DFT results

## RbNa₂PuI₆ (No. 146)
r2SCAN+U results
formation energy from the elements: -1.52 eV per atom

## KSr₂NpCl₈ (No. 47)
r2SCAN+rVV10 results
saturation magnetization: 0.14 T

## WCr₂B₄ (No. 71)
r2SCAN results
mean atoms-in-molecules (AIM) basin volume for W: 11.6 Å3
mean atoms-in-molecules (AIM) basin volume for Cr: 9.0 Å3
mean atoms-in-molecules (AIM) basin volume for B: 7.9 Å3

## Mg₅Pt₆Ag (No. 71)
r2SCAN results
mean atoms-in-molecules (AIM) basin volume for Mg: 5.1 Å3
mean atoms-in-molecules (AIM) basin volume for Pt: 24.2 Å3
mean atoms-in-molecules (AIM) basin volume for Ag: 16.2 Å3

## Ag₂Au (No. 71)
r2SCAN results
shortest Ag–Ag bond length: 2.88 angstrom
shortest Au–Au bond length: 2.88 angstrom

## K₂EuIO₆ (No. 225), 151Eu Mössbauer spectroscopy
r2SCAN results
Eu Mössbauer shift δ (w.r.t. EuF₃): 1.4 mm/s

## V₄CrFe (No. 123)
r2SCAN results
cell volume per atom: 12.6 Å3/atom

## SrAgSb (No. 194)
r2SCAN+rVV10 results
electric field gradient Vzz at Sb: -12.6 ×10²¹ V/m²
Sb-site field-gradient asymmetry parameter: 0.00
Sb NQCC (absolute value): 165 MHz
maximum antimony nuclear quadrupole resonance (NQR) frequency: 49.4 MHz

## Sc2GaSb (Cmcm)
r2SCAN results
interband contribution to ε2 at 0.5 eV: 17
interband contribution to ε2 at 0.75 eV: 22
interband contribution to ε2 at 1 eV: 21
interband contribution to ε2 at 1.25 eV: 18
interband contribution to ε2 at 1.5 eV: 18
interband contribution to ε2 at 2 eV: 19

## Tl₄Ca₃F₁₀ (No. 139)
r2SCAN shifted to the HSE06 gap results
direct absorption onset at α = 1 μm⁻¹: 5.27 eV
calculated blueshift of the absorption onset from the bandgap: 0.01 eV
direct absorption onset at α = 10 μm⁻¹: 5.39 eV
direct contribution to the absorption coefficient at 589 nm: 0.00 per μm
photovoltaic efficiency limit of a 0.5 μm film from direct optical transitions: 0.0 %

## C₁₃H₁₃BrO₃S (No. 2)
r2SCAN + spin-orbit coupling results
SOC-induced valence-band spin splitting: 0.00 meV
valence-band linear Rashba/Dresselhaus spin-splitting coefficient: 0.00 eV Å
conduction band spin-splitting energy: 0.00 meV
spin-splitting coefficient αCB: 0.00 eV Å

## RbVPS5 (C2/m)
r2SCAN+rVV10 results
Rb 4p orbital occupancy per atom: 6.0
occupied Rb 4p band center relative to the valence band maximum: -10.50 eV
V 3d orbital occupancy per atom: 3.7
occupied V 3d band center relative to the valence band maximum: -2.67 eV
P 3p orbital occupancy per atom: 2.8
S 3p orbital occupancy per atom: 4.6

## RbLiPbS₂ (No. 12)
r2SCAN+rVV10 results
electric field gradient Vzz at Rb: -4.54 ×10²¹ V/m²
Rb-site field-gradient asymmetry parameter: 0.11
Rb NQCC (absolute value): 14.7 MHz
maximum rubidium nuclear quadrupole resonance (NQR) frequency: 7.34 MHz
electric field gradient Vzz at Li: -0.056 ×10²¹ V/m²
Li-site field-gradient asymmetry parameter: 0.61

## WMo₂Te₄Se₂ (No. 156)
r2SCAN+rVV10 results
electron eff. mass (ab plane): 0.31 mₑ

## K3Mo2O7Br (P63/mmc)
r2SCAN results
mean atoms-in-molecules (AIM) basin volume for K: 19.8 Å3
mean atoms-in-molecules (AIM) basin volume for Mo: 11.0 Å3
mean atoms-in-molecules (AIM) basin volume for O: 17.4 Å3
mean atoms-in-molecules (AIM) basin volume for Br: 40.0 Å3

## Ba2Pd3 (Cmce)
r2SCAN results
shortest Pd–Pd bond length: 2.74 angstrom
minimum Ba–Pd interatomic distance: 3.25 angstrom

## CaCrNiP2 (I-4m2)
r2SCAN results
optical absorption per unit volume of a small spherical particle in water between 400 and 700 nm: 17 μm²/μm³
optical absorption per unit volume of a small spherical particle in water between 700 and 1350 nm: 7.2 μm²/μm³

## K2CeMnO4 (P2/m)
r2SCAN+U shifted to the HSE06 gap results
direct absorption onset at α = 1 μm⁻¹: 3.01 eV
calculated blueshift of the absorption onset from the bandgap: 0.08 eV
direct absorption onset at α = 10 μm⁻¹: 3.32 eV
direct contribution to the absorption coefficient at 589 nm: 0.00 per μm
photovoltaic efficiency limit of a 0.5 μm film from direct optical transitions: 4.4 %

## NaLi₂Ru₆O₁₂ (No. 174)
HSE06 results
calculated bandgap: 0.00 eV

## NiCl₂·4H₂O (No. 14)
r2SCAN+U+rVV10 results
electric field gradient Vzz at Ni: -0.87 ×10²¹ V/m²
Ni-site field-gradient asymmetry parameter: 0.46
Ni NQCC (absolute value): 3.41 MHz
maximum nickel nuclear quadrupole resonance (NQR) frequency: 1.76 MHz

## BiCuF₆ (No. 148)
r2SCAN+U results
magnitude of ms(Cu) with SOC: 1.19 μB

## In2TaF8 (P-1)
r2SCAN+rVV10 results
Ta NQCC (absolute value): 1114 MHz
maximum tantalum nuclear quadrupole resonance (NQR) frequency: 223 MHz

## HfTi2Se (Cmcm)
r2SCAN results
formation energy from the elements: -0.73 eV per atom

## Mn₂Pd₅Ge (No. 55)
r2SCAN results
mean atoms-in-molecules (AIM) basin volume for Mn: 10.8 Å3
mean atoms-in-molecules (AIM) basin volume for Pd: 16.7 Å3
mean atoms-in-molecules (AIM) basin volume for Ge: 13.5 Å3

## Ti₄Ni₂Ga₅ (No. 10)
r2SCAN results
remark: metallic, and in good metals electrons carry most of the heat
bulk-to-shear modulus ratio: 1.80
P-wave velocity VP: 5.81 km/s
shear wave velocity: 3.28 km/s
average sound velocity: 3.65 km/s
θD: 442 K
minimum lattice thermal conductivity: 1.1 W/m-K

## V3IBr7 (Cm)
HSE06 results
largest unsigned sphere-projected magnetic moment among vanadium sites: 2.54 μB

## TlPaF₆ (No. 166)
r2SCAN results
Tl 6s orbital occupancy per atom: 1.9
occupied Tl 6s band center relative to the valence band maximum: -1.42 eV
Tl 6p orbital occupancy per atom: 0.3
occupied Tl 6p band center relative to the valence band maximum: -3.41 eV
Pa 6d orbital occupancy per atom: 1.3
occupied Pa 6d band center relative to the valence band maximum: -3.73 eV

## La₂NbN₃ (No. 15)
r2SCAN results
average Bader charge of La: 1.71 e
average Bader charge of Nb: 1.67 e
average Bader charge of N: -1.70 e

## Cu₃Zn₂ (No. 43)
r2SCAN results
Cu 3d partial density of states at the Fermi level per eV per Cu atom: 0.062
Zn 3d partial density of states at the Fermi level per eV per Zn atom: 0.006

## YNb₆Sn₆ (No. 71), 119Sn Mössbauer spectroscopy
r2SCAN results
mean IS (vs. CaSnO₃ or SnO₂): 1.80 mm/s

## RbNiAsF₆ (No. 143)
r2SCAN+U results
electric field gradient Vzz at Rb: -5.04 ×10²¹ V/m²
Rb-site field-gradient asymmetry parameter: 0.00
Rb NQCC (absolute value): 16.3 MHz
maximum rubidium nuclear quadrupole resonance (NQR) frequency: 8.14 MHz
electric field gradient Vzz at Ni: 0.96 ×10²¹ V/m²
Ni-site field-gradient asymmetry parameter: 0.01

## LaHfPd₂ (No. 166)
r2SCAN results
density of states at the Fermi energy including spin-orbit interaction: 0.76 per eV per atom